First-principles data

Q: What does DD-PBE0 on HSE06 geometries give for a substitutional Fe impurity at the Ti site in anatase titanium dioxide (I41/amd) (charge -2, spin 2, about D2d symmetry, nucleus: Ti with 6 O at 1.87 to 2.02 Å, 3.02 Å from the atom with the most spin, mean of 4 alike) (remark: hardly checked against measurements for such a metal)?
A: The isotropic ⁴⁷Ti hyperfine coupling a is -0.48 MHz and the axial ⁴⁷Ti hyperfine coupling b (A∥ = a + 2b) is -0.23 MHz.